Calculated properties

an O vacancy with added F near the interface of nitrided SiO2 on the polar faces of 4H-SiC, 0.9 Å into the amorphous SiO2 from interface 1, the Si face, (0001), of 4H-SiC against nitrided SiO2 by DFT (r2SCAN) (remark: one site in one model; the same calculation in HSE06 missed its lab check) => (+1/0) charge transition level above the VBM of 4H-SiC 1.81 eV, (0/-1) charge transition level above the VBM of 4H-SiC 2.40 eV
C_i near the Al₂O₃/4H-SiC(0001) interface, 0.6 Å into the amorphous Al2O3 from interface 2, the C face, (000-1), of 4H-SiC against Al2O3, bonded to 1 C + 1 O at charge +2, bonded to 1 Al + 1 C + 1 O at charge -4 by TASK (remark: one site in one model; includes a wider rearrangement of the stack; not converged with the cell's size; the same calculation in HSE06 missed its lab check) => (0/-4) charge transition level above the VBM of 4H-SiC 1.48 eV